Compound; Theory; Remark; Co–V pair migration energy along [-111] (Cu sites) [eV]; Co–V pair migration energy along [2-57] (Cu sites) [eV]
Co diffusion along the Σ13 (431)[-111] symmetric tilt grain boundary in fcc Cu; r²SCAN; this method missed its lab check; 1.31; 1.31